Simulation summary

In4Te2SeS (P3m1, #156)
functional: r²SCAN+D3(BJ)
remark: doubtful: the gap is so narrow that the bands may be inverted
mean electron mass: 0.07 m_e